Relaxed structures from a DFT study of interstitial H in In4AsP3 (P-43m)

They can include metastable forms and reference structures, such as a clean host or a free molecule. Learned potentials proposed many of the starting structures, and made any amorphous part.

A periodic cell (As6HIn24P18, atomic moments summing to 0.5 μB), relaxed in r2SCAN+rVV10:
49
Lattice="-5.9341 -5.9341 5.9341 -5.9341 5.9341 5.9341 -5.9341 0 -11.8683" pbc="T T T"
In -7.529 1.48 -7.367
P -8.842 -2.964 -5.992
As -5.911 -0.01 -5.965
P -8.956 2.955 -5.884
In -10.142 -4.625 -4.563
In -7.422 -1.515 -4.446
In -10.383 1.483 -4.408
In -13.355 4.416 -4.433
H -11.365 -3.48 -3.503
P -5.93 -2.942 -2.952
P -8.886 -0.013 -2.982
P -2.93 -0.025 -2.97
P -5.874 2.902 -2.971
P -11.856 2.963 -2.974
P -12.228 -2.597 -2.64
In -7.424 -4.436 -1.528
In -4.407 -1.503 -1.503
In -13.348 1.494 -1.539
In -7.428 1.494 -1.516
In -10.335 4.405 -1.527
In -10.329 -1.415 -1.424
P -8.899 -2.987 -0.019
As -5.935 -0.02 -0.004
P -8.885 2.95 -0.004
As -11.867 0.049 0.059
In -10.317 -4.477 1.493
In -13.297 -1.6 1.494
In -7.467 -1.503 1.499
In -10.354 1.545 1.541
In -4.416 1.476 1.491
In -7.416 4.402 1.499
P -5.92 2.924 2.939
P -5.962 -2.943 2.96
P -14.721 -0.109 2.968
P -8.907 0.003 2.969
P -2.956 -0.021 2.958
In -7.419 -4.429 4.423
In -10.357 -1.519 4.418
In -4.422 -1.53 4.415
In -7.43 1.499 4.421
In -4.429 4.39 4.394
P -8.901 -2.983 5.926
As -11.86 -0.007 5.926
As -5.93 -0.02 5.926
P -8.891 2.962 5.93
As -5.924 5.889 5.889
In -7.57 -1.396 7.405
In -10.404 1.554 7.426
P -8.981 0.068 8.907

A periodic cell (As12HIn48P36, atomic moments summing to 0.5 μB), relaxed in r2SCAN+rVV10:
97
Lattice="5.9341 11.8683 5.9341 5.9341 5.9341 -11.8683 -5.9341 11.8683 -5.9341" pbc="T T T"
P 2.962 11.87 -14.832
In 4.413 13.372 -13.361
In 1.507 16.294 -13.391
In 4.418 25.248 -13.377
As 5.933 11.853 -11.861
P 2.964 14.847 -11.872
As 0 17.815 -11.885
As 5.927 17.813 -11.854
P 2.954 20.769 -11.877
As 5.926 23.74 -11.869
In 4.294 10.479 -10.378
In 1.472 13.427 -10.385
In 7.426 13.38 -10.356
In -1.516 16.316 -10.372
In 4.416 16.303 -10.358
In 1.493 19.319 -10.36
In 7.438 19.312 -10.351
In 4.418 22.234 -10.366
In 7.437 25.244 -10.363
H 6.429 8.409 -9.432
P -0.005 8.907 -8.897
P 8.887 11.862 -8.901
P 2.881 11.951 -8.883
P 5.924 14.841 -8.896
P 0.006 14.876 -8.931
P 2.959 17.813 -8.901
P 8.903 17.81 -8.887
P 5.923 20.772 -8.904
P 2.957 23.74 -8.901
P 5.93 26.701 -8.901
P 5.552 9.256 -8.551
In -1.466 13.382 -7.502
In 7.427 22.233 -7.451
In 1.49 10.374 -7.433
In 4.407 13.396 -7.434
In 1.499 16.309 -7.444
In 7.436 16.302 -7.437
In 4.421 19.316 -7.442
In 1.497 22.236 -7.441
In 4.419 25.244 -7.442
In 4.301 7.429 -7.335
In 7.439 10.466 -7.341
P -2.893 14.842 -6.008
P 2.964 2.974 -5.935
As -0.006 5.945 -5.92
P 2.888 8.92 -5.858
As -0.014 11.876 -5.932
As 5.905 11.945 -5.859
P 8.9 14.846 -5.926
P 2.952 14.852 -5.926
As -0.011 17.803 -5.936
As 5.927 17.806 -5.932
P 2.962 20.774 -5.938
P 8.89 20.773 -5.935
As 5.93 23.74 -5.937
In -4.2 13.218 -4.575
In 1.477 7.429 -4.371
In -1.459 10.301 -4.437
In 4.408 10.373 -4.412
In 1.499 13.379 -4.427
In 7.437 13.428 -4.383
In -1.509 16.29 -4.428
In 4.417 16.306 -4.423
In 10.374 16.305 -4.427
In 1.504 19.303 -4.444
In 7.429 19.318 -4.425
In 4.423 22.233 -4.434
P 2.967 5.93 -2.956
P 5.922 8.906 -2.964
P -2.884 11.785 -2.958
P 2.954 11.88 -2.951
P -0.004 14.838 -2.964
P 2.958 17.807 -2.966
P 8.893 17.806 -2.969
P -0.011 20.746 -2.99
P 2.966 23.734 -2.975
P 0.003 8.881 -2.921
P 5.916 14.866 -2.937
In 1.505 4.412 -1.512
In 4.415 7.45 -1.501
In 1.498 10.372 -1.493
In -1.507 13.375 -1.514
In 4.416 13.386 -1.496
In 1.5 16.302 -1.506
In 7.431 16.312 -1.493
In 4.422 19.308 -1.51
In 1.502 22.201 -1.543
P 2.957 8.906 0.011
As 5.928 11.873 0.003
P 2.953 14.84 0.008
P 2.962 20.763 -0.005
As 0.016 23.704 -0.032
In 4.421 10.369 1.512
In 7.439 13.38 1.506
In 4.418 16.299 1.506
P 5.928 14.837 2.963
In 4.44 13.382 4.436

A periodic cell (As6HIn24P18, net moment 1 μB), relaxed in HSE06:
49
Lattice="-5.9341 -5.9341 5.9341 -5.9341 5.9341 5.9341 -5.9341 0 -11.8683" pbc="T T T"
In -7.529 1.48 -7.367
P -8.842 -2.964 -5.992
As -5.911 -0.01 -5.965
P -8.956 2.955 -5.884
In -10.142 -4.625 -4.563
In -7.422 -1.515 -4.446
In -10.383 1.483 -4.408
In -13.355 4.416 -4.433
H -11.365 -3.48 -3.503
P -5.93 -2.942 -2.952
P -8.886 -0.013 -2.982
P -2.93 -0.025 -2.97
P -5.874 2.902 -2.971
P -11.856 2.963 -2.974
P -12.228 -2.597 -2.64
In -7.424 -4.436 -1.528
In -4.407 -1.503 -1.503
In -13.348 1.494 -1.539
In -7.428 1.494 -1.516
In -10.335 4.405 -1.527
In -10.329 -1.415 -1.424
P -8.899 -2.987 -0.019
As -5.935 -0.02 -0.004
P -8.885 2.95 -0.004
As -11.867 0.049 0.059
In -10.317 -4.477 1.493
In -13.297 -1.6 1.494
In -7.467 -1.503 1.499
In -10.354 1.545 1.541
In -4.416 1.476 1.491
In -7.416 4.402 1.499
P -5.92 2.924 2.939
P -5.962 -2.943 2.96
P -14.721 -0.109 2.968
P -8.907 0.003 2.969
P -2.956 -0.021 2.958
In -7.419 -4.429 4.423
In -10.357 -1.519 4.418
In -4.422 -1.53 4.415
In -7.43 1.499 4.421
In -4.429 4.39 4.394
P -8.901 -2.983 5.926
As -11.86 -0.007 5.926
As -5.93 -0.02 5.926
P -8.891 2.962 5.93
As -5.924 5.889 5.889
In -7.57 -1.396 7.405
In -10.404 1.554 7.426
P -8.981 0.068 8.907

A periodic cell (As6HIn24P18, net moment 1 μB), relaxed in DD-RSH-CAM with forces of up to 0.12 eV/Å left:
49
Lattice="-5.9341 -5.9341 5.9341 -5.9341 5.9341 5.9341 -5.9341 0 -11.8683" pbc="T T T"
In -7.529 1.48 -7.367
P -8.842 -2.964 -5.992
As -5.911 -0.01 -5.965
P -8.956 2.955 -5.884
In -10.142 -4.625 -4.563
In -7.422 -1.515 -4.446
In -10.383 1.483 -4.408
In -13.355 4.416 -4.433
H -11.365 -3.48 -3.503
P -5.93 -2.942 -2.952
P -8.886 -0.013 -2.982
P -2.93 -0.025 -2.97
P -5.874 2.902 -2.971
P -11.856 2.963 -2.974
P -12.228 -2.597 -2.64
In -7.424 -4.436 -1.528
In -4.407 -1.503 -1.503
In -13.348 1.494 -1.539
In -7.428 1.494 -1.516
In -10.335 4.405 -1.527
In -10.329 -1.415 -1.424
P -8.899 -2.987 -0.019
As -5.935 -0.02 -0.004
P -8.885 2.95 -0.004
As -11.867 0.049 0.059
In -10.317 -4.477 1.493
In -13.297 -1.6 1.494
In -7.467 -1.503 1.499
In -10.354 1.545 1.541
In -4.416 1.476 1.491
In -7.416 4.402 1.499
P -5.92 2.924 2.939
P -5.962 -2.943 2.96
P -14.721 -0.109 2.968
P -8.907 0.003 2.969
P -2.956 -0.021 2.958
In -7.419 -4.429 4.423
In -10.357 -1.519 4.418
In -4.422 -1.53 4.415
In -7.43 1.499 4.421
In -4.429 4.39 4.394
P -8.901 -2.983 5.926
As -11.86 -0.007 5.926
As -5.93 -0.02 5.926
P -8.891 2.962 5.93
As -5.924 5.889 5.889
In -7.57 -1.396 7.405
In -10.404 1.554 7.426
P -8.981 0.068 8.907
